DFT results

| Formula | Case | Method | Remark | Log10 of the equilibrium fractional coverage by the intact molecule, ignoring reactions (250 °C) |
|---|---|---|---|---|
| clean tungsten (110) surface | Mo(CO)6 adsorbed on a full inhibitor layer of acetic acid (bound by AcOH → C2H3O2* + ½ H2; 7.4 per nm²), less one molecule per cell,, 1.48 nm² supercell, gas pressure 10 Pa | transition-state theory on r2SCAN+rVV10 | not checked against measurements; with estimated vibrations | -9.8 |
| amorphous SiO2 with 4.1 OH per nm² | isopropanol adsorbed, 1.45 nm² cell, gas at 10 Pa | transition-state theory on HSE06-D3(BJ)//r2SCAN+rVV10 | not checked against measurements; one patch of a glass that a learned potential made; the slab has a lower form | -3.1 |
| amorphous Si3N4, surface groups: 4.3 NH2/nm² + 4.3 NH/nm² | tricarbonyl(1,3-cyclohexadiene)ruthenium adsorbed on a full inhibitor layer of butanal (bound by butanal → C4H8O*; 0.9 per nm²), 1.16 nm² supercell, gas pressure 10 Pa | transition-state theory on optB88-vdW//r2SCAN+rVV10 | not checked against measurements; one patch of a glass that a learned potential made; the slab has a lower form; with estimated vibrations | -5.4 |
| clean TiN(100) surface | RuO4 adsorbed on a full inhibitor layer of pyrrole (bound by pyrrole → C4H4N* + ½ H2; 3.9 per nm²), 1.78 nm² supercell, gas pressure 10 Pa | transition-state theory on optB88-vdW//r2SCAN+rVV10 | not checked against measurements; the inhibitors move aside, over an unknown barrier; with estimated vibrations | 0.0 |
| clean copper (111) surface | tetrakis(dimethylamido)hafnium adsorbed on a full inhibitor layer of iodoethane (bound by EtI → C2H5* + I*; 2.7 per nm²), 1.48 nm² supercell, gas pressure 10 Pa | transition-state theory on r2SCAN+rVV10 | not checked against measurements; with estimated vibrations | -8.9 |
| clean molybdenum (110) surface | tetrakis(dimethylamido)hafnium adsorbed on a full inhibitor layer of trimethoxy(propyl)silane (bound by Si(nPr)(OMe)3 → SiC5H13O2* + CH2O* + ½ H2; 2.0 per nm²), less one molecule per cell,, 1.54 nm² supercell, gas pressure 10 Pa | transition-state theory on r2SCAN+rVV10 | not checked against measurements; with estimated vibrations | -9.0 |
| clean ruthenium (0001) surface | trimethylaluminium adsorbed on a full inhibitor layer of bis(dimethylamino)dimethylsilane (bound by SiMe2(NMe2)2 → SiC6H17N2* + ½ H2; 1.9 per nm²), 1.57 nm² supercell, gas pressure 10 Pa | transition-state theory on r2SCAN+rVV10 | not checked against measurements; with estimated vibrations | -2.9 |
| amorphous Al2O3 with 7.2×10¹⁴ OH/cm² | tricarbonyl(cycloheptatriene)molybdenum adsorbed on a full inhibitor layer of acetic acid (bound by AcOH + OH* → C2H3O2* + H2O; 5.4 per nm²), 1.11 nm² supercell, gas pressure 10 Pa | transition-state theory on r2SCAN+rVV10 | not checked against measurements; one patch of a glass that a learned potential made; the reference layer relaxed to a lower form; the slab has a lower form; with estimated vibrations | -7.8 |
| amorphous HfO2 with 6.7×10¹⁴ OH/cm² | diethyl sulfide adsorbed, 1.19 nm² supercell, gas pressure 10 Pa | transition-state theory on rev-vdW-DF2//r2SCAN+rVV10 | not checked against measurements; one patch of a glass that a learned potential made | -3.6 |
| amorphous WO3 with an OH density of 4.1 nm⁻², as a model of native W oxide | bis(dimethylamino)dimethylsilane adsorbed, 1.46 nm² supercell, gas pressure 10 Pa | transition-state theory on ωB97M-V//r2SCAN+rVV10 | not checked against measurements; one patch of a glass that a learned potential made | -6.2 |